First-principles data

With r2SCAN+rVV10, we obtain for La2Mg5Zn12 (R-3m) a shear modulus of 47 GPa and a Young's modulus of 115 GPa.
Calculations on orthorhombic Ce4Ni3Ga (Pmm2, no. 25) with r²SCAN yield a shear modulus of 14 GPa and a Young's modulus of 39 GPa.
Calculations on Mg4TeSe3 (R-3m) with r2SCAN+rVV10 yield a shear modulus of 44 GPa and a Young's modulus of 106 GPa.
Calculations on orthorhombic Ca3Bi2O (Pbam, no. 55) with r²SCAN yield a shear modulus of 17 GPa and a Young's modulus of 44 GPa.
With r²SCAN, we obtain for tetragonal Ba3Cu2O6 (I4/mmm, no. 139) a shear modulus of 49 GPa and a Young's modulus of 126 GPa.
Calculations on rhombohedral RbBS2 (R-3c, no. 167) with r2SCAN+rVV10 yield a shear modulus of 5 GPa and a Young's modulus of 14 GPa.
Calculations on orthorhombic MgGa2SiN4 (Pmn21, no. 31) with r²SCAN yield a shear modulus of 113 GPa and a Young's modulus of 283 GPa.
With r²SCAN, we obtain for tetragonal LiCuIn4 (I422, no. 97) a shear modulus of 15 GPa and a Young's modulus of 42 GPa.
With r²SCAN, we obtain for orthorhombic Ca3Pt4Al7 (Immm, no. 71) a shear modulus of 50 GPa and a Young's modulus of 123 GPa.
Calculations on AgCuZnSiTeS3 (P1) with r²SCAN yield a shear modulus of 25 GPa and a Young's modulus of 68 GPa.
Calculations on monoclinic Ba2Cu2Cd2S5 (C2/m, no. 12) with r2SCAN+rVV10 yield a shear modulus of 25 GPa and a Young's modulus of 65 GPa.
Calculations on rhombohedral ordered Hg0.5Cd0.5Te0.5S0.5 (R3m, no. 160) with r2SCAN+rVV10 yield a shear modulus of 13 GPa and a Young's modulus of 37 GPa.
Calculations on trigonal BiInTeO6 (P-31c, no. 163) with r²SCAN yield a shear modulus of 62 GPa and a Young's modulus of 162 GPa.
With r²SCAN, we obtain for La3Ta2N6 (I4/mmm) a shear modulus of 91 GPa and a Young's modulus of 231 GPa.
With r²SCAN, we obtain for tetragonal Li2BaP2 (I4/mmm, no. 139) a shear modulus of 42 GPa and a Young's modulus of 98 GPa.
Calculations on monoclinic Y3SnTe2 (C2/c, no. 15) with r²SCAN yield a shear modulus of 37 GPa and a Young's modulus of 92 GPa.